Calculated properties

1. Ba3Bi2O6 (I4/mmm): r2SCAN volume 19.3 Å³ per atom
2. Cs4TeI2 (Cmmm): r2SCAN volume 70.7 Å³ per atom
3. Nb2VGe2 (P4/mbm): PBEsol volume 15.6 Å³ per atom
4. SnSb2 (Cmmm): r2SCAN+rVV10 volume 28.6 Å³ per atom
5. CsAsO3 (P2_1/c): r2SCAN volume 20.5 Å³ per atom
6. Si11As4 (P-4m2): r2SCAN volume 21.0 Å³ per atom
7. Zn2InPN4 (Pmn2_1): r2SCAN volume 11.5 Å³ per atom
8. Ag3Al5Se9 (Pna2_1): r2SCAN+rVV10 volume 24.5 Å³ per atom